According to optB88-vdW//r2SCAN+rVV10, NH3 adsorbed on a full inhibitor layer of aniline (bound by aniline → C6H6N* + ½ H2; 5.4 per nm²) on clean (111) surface of copper (lateral cell area: 1.48 nm²) (remark: r2SCAN+rVV10 missed its lab check on layers' densities and losses; the reference surface relaxed to a lower form) has a molecular ΔE_ads (negative for binding) of -0.09 eV. According to ωB97M-V//r2SCAN+rVV10, tricarbonyl(cycloheptatriene)molybdenum adsorbed on a full inhibitor layer of bis(dimethylamino)dimethylsilane (bound by SiMe2(NMe2)2 + H* → SiC4H12N* + C2H7N; 1.8 per nm²), less one molecule per cell, on amorphous Al2O3 film surface with an areal OH density of 7.2/nm² (lateral cell area: 1.11 nm²) (remark: not checked against measurements; includes a rearrangement of the surface; one patch of a glass that a learned potential made; the slab has a lower form) has a molecular ΔE_ads (negative for binding) of -1.10 eV. According to optB88-vdW//r2SCAN+rVV10, bis(ethylcyclopentadienyl)ruthenium adsorbed on a full inhibitor layer of 1,2-ethanedithiol (bound by ethanedithiol → C2H5S2* + ½ H2; 3.2 per nm²), less one molecule per cell, on clean (0001) surface of ruthenium (lateral cell area: 1.57 nm²) (remark: not checked against measurements) has a molecular ΔE_ads (negative for binding) of -1.41 eV. According to rev-vdW-DF2//r2SCAN+rVV10, tetrakis(dimethylamido)hafnium adsorbed on a full inhibitor layer of 1-hexyne (bound by BuCCH → C6H9* + ½ H2; 5.4 per nm²) on clean (110) surface of tungsten (lateral cell area: 1.48 nm²) (remark: not checked against measurements) has a molecular ΔE_ads (negative for binding) of -0.55 eV. At the rev-vdW-DF2//r2SCAN+rVV10 level, Mo(CO)6 adsorbed on a full inhibitor layer of hexafluoroacetylacetone (enol) (bound by Hhfac + NH2* → C5HO2F6* + NH3; 1.7 per nm²) on amorphous Si3N4 film surface with NH2 and NH site densities of 4.3 and 4.3 nm⁻², respectively (lateral cell area: 1.16 nm²) (remark: not checked against measurements; one patch of a glass that a learned potential made; the slab has a lower form) shows a molecular ΔE_ads (negative for binding) of -0.36 eV. According to r2SCAN+rVV10, dicarbonyl(methylcyclopentadienyl)(nitrosyl)molybdenum adsorbed on a full inhibitor layer of bis(dimethylamino)dimethylsilane (bound by SiMe2(NMe2)2 → SiC4H12N* + C2H6N*; 1.1 per nm²) on clean (100) surface of TiN (lateral cell area: 1.78 nm²) (remark: not checked against measurements; it binds more strongly between the inhibitors) has a molecular ΔE_ads (negative for binding) of -1.49 eV. According to rev-vdW-DF2//r2SCAN+rVV10, H2 adsorbed on a full inhibitor layer of pyrrole (bound by pyrrole → C4H4N* + ½ H2; 4.6 per nm²) on bare Mo(110) (1.54 nm² cell) (remark: r2SCAN+rVV10 missed its lab check on layers' densities and losses) has a molecular ΔE_ads (negative for binding) of -0.08 eV. At the rev-vdW-DF2//r2SCAN+rVV10 level, Mo(CO)6 adsorbed on Cu2O(100) model of the Cu native oxide, with 5.6 bridging OH sites per nm² (lateral cell area: 1.43 nm²) (remark: not checked against measurements) shows a molecular ΔE_ads (negative for binding) of -0.40 eV. At the HSE06-D3(BJ)//r2SCAN+rVV10 level, tetrakis(tert-butoxo)hafnium adsorbed on a full inhibitor layer of acetic acid (bound by AcOH + OH* → C2H3O2* + H2O; 3.4 per nm²) on amorphous SiO2 with 4.1 OH per nm² (1.45 nm² cell) (remark: not checked against measurements; one patch of a glass that a learned potential made; the slab has a lower form) shows a molecular ΔE_ads (negative for binding) of -1.18 eV. At the optB88-vdW//r2SCAN+rVV10 level, SiH3Cl adsorbed on clean p(2×2)-reconstructed Si(100) surface with asymmetric dimers (lateral cell area: 1.18 nm²) (remark: not checked against measurements) shows a molecular ΔE_ads (negative for binding) of -0.54 eV. According to r2SCAN+rVV10, (dimethylamino)trimethylsilane adsorbed on aminated monoclinic HfO2(001), with 3.8 bridging NH2 and 3.8 bridging OH per nm² (1.06 nm² cell) (remark: not checked against measurements; the slab has a lower form) has a molecular ΔE_ads (negative for binding) of -0.72 eV. According to r2SCAN+rVV10, MoCl5 adsorbed on a full inhibitor layer of aniline (bound by aniline → C6H6N* + H*; 4.5 per nm²), less one molecule per cell, on clean C54-TiSi2(001) surface (lateral cell area: 1.57 nm²) (remark: not checked against measurements; the slab has a lower form) has a molecular ΔE_ads (negative for binding) of -2.42 eV.